Calculated properties

Calculations on the gas-phase electron-impact dissociative ionization Rh(OAc) + e⁻ → OAc⁺ (rearranged) + Rh + 2e⁻ with CCSD(T)//ωB97X-D3(BJ) (remark: not checked against measurements; a ground state's spin is unsure; an atom's spin-orbit lowering may be too small) yield a thermochemical reaction threshold ΔE(0 K) of 11.31 eV. With ωB97M-V//ωB97X-D3(BJ), we obtain for the gas-phase DI channel e⁻ + SiH₂Br → 2e⁻ + SiH₂⁺ + Br (remark: not checked against measurements) a thermochemical reaction threshold ΔE(0 K) of 11.89 eV. Calculations on the gas-phase DEA channel YCl₃(PH₃) + e⁻ → YCl₂(PH₃)⁻ (as loosely bound fragments) + Cl with PBE0-D3(BJ)//ωB97X-D3(BJ) (remark: not checked against measurements; a ground state's spin is unsure) yield a thermochemical reaction threshold ΔE(0 K) of 4.63 eV. With PBE0-D3(BJ)//ωB97X-D3(BJ), we obtain for dissociative attachment of an electron to an isolated SiF₄(py) molecule to give SiF₃(py) and an atomic fluorine anion (py: pyridine) (remark: not checked against measurements) a thermochemical reaction threshold ΔE(0 K) of 2.23 eV. With PBE0-D3(BJ)//ωB97X-D3(BJ), we obtain for the gas-phase dissociative ionization e⁻ + GeH2(iPr) → GeH(iPr) + H⁺ + 2 e⁻ (remark: not checked against measurements) a thermochemical reaction threshold ΔE(0 K) of 16.05 eV. With r²SCAN-D4//ωB97X-D3(BJ), we obtain for the formation of the NH₃⁺/TiF₃⁻ ion pair in electron collisions with free TiF₃(NH₃) molecules (remark: not checked against measurements) a thermochemical reaction threshold ΔE(0 K) of 9.93 eV. With PBE0-D3(BJ)//ωB97X-D3(BJ), we obtain for the gas-phase dissociative ionization e⁻ + Sc(OMe)3 → Sc(OMe)2 + OCH3⁺ (rearranged) + 2 e⁻ (remark: not checked against measurements) a thermochemical reaction threshold ΔE(0 K) of 12.02 eV. Calculations on the gas-phase ion-pair formation e⁻ + InMe2(vinyl) → InMe2⁺ + C2H3⁻ + e⁻ with PBE0-D3(BJ)//ωB97X-D3(BJ) (remark: not checked against measurements) yield a thermochemical reaction threshold ΔE(0 K) of 8.23 eV. With ωB97M-V//ωB97X-D3(BJ), we obtain for the gas-phase ion-pair formation e⁻ + SiMe2(OSiMe3)2 → (CH3)3SiOSi(CH3)OSi(CH3)3⁺ + CH3⁻ + e⁻ (parent molecule: octamethyltrisiloxane) (remark: not checked against measurements) a thermochemical reaction threshold ΔE(0 K) of 9.48 eV. With ωB97M-V//ωB97X-D3(BJ), we obtain for the gas-phase dissociative electron attachment e⁻ + MoCl2(NCMe) → MoCl(NCMe)⁻ + Cl (NCMe: acetonitrile) (remark: not checked against measurements; spin-contaminated) a thermochemical reaction threshold ΔE(0 K) of 3.51 eV. With ωB97M-V//ωB97X-D3(BJ), we obtain for the gas-phase dissociative ionization e⁻ + GaBr3(py) → GaBr2(py)⁺ + Br + 2 e⁻ (py: pyridine) (remark: not checked against measurements) a thermochemical reaction threshold ΔE(0 K) of 9.72 eV. With ωB97M-V//ωB97X-D3(BJ), we obtain for the gas-phase dissociative electron attachment e⁻ + Hf(NMe2)3(OH) → Hf(NMe2)2(OH)⁻ + NMe2 (remark: not checked against measurements) a thermochemical reaction threshold ΔE(0 K) of 3.86 eV.